- ZrRuOsAl (F-43m): DFT-PBEsol electronic DOS in a window of about ±0.2 eV centered on the Fermi energy 0.833 states/eV per atom, average Fermi velocity 3.809 10⁵ m/s, isotropic shear modulus μ (Hill approximation) 91.27 GPa, E_VRH 240.6 GPa, single-crystal elastic constant C11 337.0 GPa, single-crystal elastic constant C12 162.3 GPa
- ordered NbW0.5Mo0.5O4 (Cmmm, #65): SevenNet-0 (machine-learned potential) (remark: doubtful: it relaxed to a cell whose proportions differ from the given one's by over 8%) wavenumber of the lowest-lying optical phonon at the Brillouin zone centre (negative if imaginary) -177.0 cm⁻¹
- MgAg2SiSe4 (I-42m): DFT-r2SCAN (remark: doubtful) hole effective mass (harmonic mean over directions) 0.842 m₀
- ordered Cs0.25K0.25Na0.5HgP (I4mm, #107): WC (remark: doubtful: it includes the strain energy of another functional's geometry) formation enthalpy -0.27 eV atom⁻¹
- Ti7Te (Fm-3m): DFT (LDA) electronic DOS in a window of about ±0.2 eV centered on the Fermi energy 1.393 states/eV per atom
- Zn2OSe (P4/nmm): DFT (LDA) volume 14.1 Å^3/atom
- MoAu2 (Immm, #71), fixed MoPd2 cell: DFT-r2SCAN nearest-neighbor distance averaged over all atoms 2.710 Å, average nearest-neighbor distance at the 12-coordinate Au site 2.758 Å
- ordered Ge1.5Si1.5N4 (R3, #146), uniaxial strain ∥ [0001]: -3%: DFT-PBEsol computed energy band gap 2.88 eV